{"compound": "AuAgPt2", "space_group": "P2/m", "method": "r²SCAN", "⟨d⟩ from the Pt site to its 12 NNs [Å]": 2.837}